{"formula": "Sn6Au2NiPd", "sg": "P2_1/c", "case": "(010) surface plane, film 6.4 angstroms in thickness", "xc": "r2SCAN+rVV10", "DOS near E_F (about ±0.2 eV) [states/eV per atom]": 0.392}
{"formula": "NiMnPdCo", "sg": "C2/m", "xc": "DFT (PBEsol)", "atomic volume [A^3/atom]": 11.6}
{"formula": "Sc2Ir3In2", "sg": "Cm", "xc": "HSE06 hybrid DFT", "computed energy band gap [eV]": 0.00}
{"formula": "ScY3La4O12", "sg": "P-1", "xc": "DFT (PBEsol)", "average bond length from Y to its 6 closest atoms [Å]": 2.240}
{"formula": "Al9CoMoNb", "sg": "P312", "xc": "DFT-LDA", "DOS near E_F (about ±0.4 eV) [states/eV per atom]": 0.670}
{"formula": "Ca3Sr5Si4", "sg": "Pm", "case": "neutral point defect V_Sr (site 1 of 5), supercell size: 24 atoms", "xc": "r2SCAN meta-GGA", "net μ_spin per cell [μB]": 1.998}
{"formula": "ZrRh8Sb2", "sg": "Immm", "case": "(001) surface, 12.1 Å film", "xc": "SG4", "work function φ [eV]": 4.71}
{"formula": "TiAl7", "sg": "Fm-3m", "case": "neutral Al vacancy (next to 12 Al), 32-atom cell", "xc": "TASK", "DOS near E_F (about ±0.4 eV) [states/eV per atom]": 0.507}
{"formula": "La2Si2O7 (lanthanum disilicate)", "sg": "C2/m", "xc": "DD-RSH-CAM", "computed largest energy gap near the Fermi level [eV]": 8.178, "computed E_gap (HOMO-LUMO) [eV]": 8.178}
{"formula": "Sc3Pd12Sn", "sg": "P4/mmm", "xc": "r2SCAN meta-GGA", "DOS near E_F (about ±0.4 eV) [states/eV per atom]": 0.574}
{"formula": "Li2RbSbBr6", "sg": "R-3", "case": "(10-10) surface plane, film 7.9 angstroms in thickness", "xc": "HSE06 hybrid DFT", "computed smallest valence-to-conduction band gap at the same k-point [eV]": 2.576}
{"formula": "Pd5Pt4Ge4", "sg": "I4/m", "xc": "DFT (PBEsol)", "frequency of the lowest Γ-point optical mode (negative values denote imaginary frequencies) [cm^-1]": 58.98}
{"formula": "Y8CP3S4", "sg": "R-3m", "xc": "BEEF-vdW", "DOS near E_F (about ±0.4 eV) [states/eV per atom]": 0.280}
{"formula": "AtCl3", "sg": "Cmc2_1", "xc": "HSE06+D3(BJ)", "remark": "doubtful: it relaxed to a cell whose proportions differ from the given one's by over 8%", "bulk modulus B [GPa]": 13}
{"formula": "Mn2Pt6Ni", "sg": "Fmmm", "case": "(001) surface, 17.4 Å film", "xc": "r2SCAN meta-GGA", "remark": "not the ground state", "DOS near E_F (about ±0.2 eV) [states/eV per atom]": 0.757, "spin polarisation near the Fermi level [%]": 1.93, "maximum spin magnetic moment on a single atom [μB]": 4.272}
{"formula": "CrFe5Ni6", "sg": "C2/m", "xc": "PET-OMat-S (machine-learned potential)", "atomic volume [A^3/atom]": 11.2}